DFT results

Co₂Al₃ intermetallic [#139] / DFT (PBEsol) / formation energy from the elements: -0.5 eV atom⁻¹
lanthanum oxide (LaO₂) [#38] / TM (remark: doubtful: it includes the strain energy of another functional's geometry) / formation energy from the elements: -3.0 eV atom⁻¹
scandium sulfide (Sc₃S₂) [#167] / r2SCAN meta-GGA / formation energy from the elements: -1.6 eV atom⁻¹
FeGeOS [#19] / HSE06 hybrid DFT (remark: doubtful: it includes the strain energy of another functional's geometry) / formation energy from the elements: -0.5 eV atom⁻¹
ThOI₂ [#160], ultrathin sheet, 1 layer / r2SCAN+D3(BJ) / formation energy from the elements: -2.6 eV atom⁻¹
NiPdAuZn₃ intermetallic [#139] / r2SCAN meta-GGA / formation energy from the elements: -0.3 eV atom⁻¹
ordered Ba₀.₅Sr₀.₅InAlTe₄ [#89] / WC (remark: doubtful: it includes the strain energy of another functional's geometry) / formation energy from the elements: -0.8 eV atom⁻¹
Be₄Sn₄P₄Bi₃Sb [#1] / r2SCAN meta-GGA / formation energy from the elements: -0.1 eV atom⁻¹
Y₄SnC₂Bi [#187] / MACE-MPA-0 (machine-learned potential) / formation energy from the elements: -0.6 eV atom⁻¹
strontium copper indium sulfide (SrCuInS₃) [#11] / r2SCAN meta-GGA / formation energy from the elements: -1.2 eV atom⁻¹
molybdenum ruthenium silicide (MoRu₂Si) [#123] / r2SCAN+SOC / formation energy from the elements: -0.4 eV atom⁻¹
Ba₂Pt₅Au₅ intermetallic [#47] / PET-OMat-S (machine-learned potential) / formation energy from the elements: -0.5 eV atom⁻¹
L12 TiPt₃ / DFT (PBEsol) / formation energy from the elements: -0.9 eV atom⁻¹
MnCo₃Pt₇Ni₅ intermetallic [#44] / optPBE-vdW (remark: doubtful: it includes the strain energy of another functional's geometry) / formation energy from the elements: -0.1 eV atom⁻¹
ordered HfTe₀.₇₅Se₀.₂₅ [#5] / mBEEF / formation energy from the elements: -0.8 eV atom⁻¹
FeCu₂Al₄ intermetallic [#166] / r2SCAN meta-GGA / formation energy from the elements: -0.2 eV atom⁻¹